Simulation summary

* GaAlWO6 in P-31c: r2SCAN meta-GGA minimum optical phonon frequency ω$_{min}$ at the Γ point (imaginary modes negative) 113.7 1/cm, ε$_∞$ (isotropic average) 4.814, n$_∞$ (orientational average) 2.194, birefringence Δn (n$_e$ − n$_o$) -0.137